First-principles data

crystal & space group & theory & result \\
\hline
PuMnBa$_{3}$S$_{6}$ & R$\bar{3}$c & r2SCAN+rVV10 & main component V$_{zz}$ of the EFG tensor at Ba 5.32 ×10²¹ V/m²; EFG asymmetry parameter η at the Ba site 0.32; abs(C$_{Q}$) for Ba 30.4 MHz; highest NQR transition frequency for Ba 15.4 MHz; main component V$_{zz}$ of the EFG tensor at Mn -0.72 ×10²¹ V/m²; EFG asymmetry parameter η at the Mn site 0.00 \\
AlK$_{2}$F$_{6}$ & P$\bar{3}$m1 & r2SCAN meta-GGA & net magnetization 0.094 T; spin polarisation P(E$_{F}$) -100 % \\
CaLa2Co2 & Cmmm & r2SCAN meta-GGA & main component V$_{zz}$ of the EFG tensor at Ca 0.59 ×10²¹ V/m²; EFG asymmetry parameter η at the Ca site 0.55; abs(C$_{Q}$) for Ca 0.578 MHz; highest NQR transition frequency for Ca 0.120 MHz; main component V$_{zz}$ of the EFG tensor at La -2.91 ×10²¹ V/m²; EFG asymmetry parameter η at the La site 0.23 \\
W$_{2}$CuLaO$_{8}$ & P$\bar{1}$ & r2SCAN meta-GGA & elastic stiffness constant C$_{24}$ 9.1 GPa; elastic stiffness constant C$_{25}$ 1.2 GPa; elastic stiffness constant C$_{26}$ 0.3 GPa; elastic stiffness constant C$_{34}$ 4.1 GPa; elastic stiffness constant C$_{35}$ 2.1 GPa; elastic stiffness constant C$_{36}$ 16.3 GPa \\
Ga$_{3}$FeLa$_{4}$O$_{12}$ & P$\bar{1}$ & r2SCAN+U & modulus of rigidity 72.3 GPa; Young modulus 192 GPa; ν 0.33; theoretical density 7.06 g/cc; bulk modulus B 184 GPa; A^U 1.1 \\
Mg5Ni3O8 & R-3m & r2SCAN+U & m$_{e}$* (DOS) 11 m₀; electron effective density of states (Nc) at 300 K 9.4e+20 cm⁻³; E(next same-spin CB) − E(lowest CB) 0.03 eV; hole effective mass 3.5 m₀; density-of-states mass m$_{d}$* for holes 6.8 m₀; N$_{v}$ at 300 K 4.4e+20 cm⁻³ \\
Sr₂RbAtO₆ & R3̄ & r2SCAN meta-GGA & energy above the hull (EAH) 21 meV/atom; theoretical density 5.31 g/cc; formation energy per atom including spin-orbit coupling -1.652 eV per atom \\
SrCa4Mg & Pmma & r2SCAN meta-GGA & ρλ along the worst axis 33.9 ×10⁻¹⁶ Ω m²; transport spin polarization 4 % \\